According to GW (G₀W₀@HSE06), monoclinic HgMg2S6Zn3 (space group No. 8) has a computed widest DOS gap near the Fermi level EF of 3.235 eV and a computed E_gap (HOMO-LUMO) of 3.235 eV. According to BEEF-vdW, a neutral Ge-on-Nb antisite defect (Ge_Nb) in tetragonal GeNbO6Sc (space group No. 102) (36-atom host supercell) (remark: doubtful: the moment doesn't fit the electron count, so bands are partly filled on this k-mesh) has a computed widest DOS gap near the Fermi level EF of 2.080 eV and a computed E_gap (HOMO-LUMO) of 0.000 eV.